Computed values

Task: estimate the G0W0@r2SCAN result for Ba3GeO4 (Pmn21).
Answer: computed lowest direct QP bandgap (G0W0, before subtracting the exciton binding energy) 4.21 eV

Task: estimate the G0W0@r2SCAN result for Pr3GaO6 (Cmc21) (remark: 4f levels left out).
Answer: computed lowest direct QP bandgap (G0W0, before subtracting the exciton binding energy) 5.93 eV

Q: What does G0W0@r2SCAN give for orthorhombic MgSiN2?
A: The computed lowest direct QP bandgap (G0W0, before subtracting the exciton binding energy) is 6.77 eV.

Q: What does G0W0@r2SCAN give for ferroelectric LiTaO3 (R3c)?
A: The computed lowest direct QP bandgap (G0W0, before subtracting the exciton binding energy) is 5.96 eV.